monoclinic RbCuO₂ (rubidium copper oxide) (#15) by HSE -> calculated band gap 3.11 eV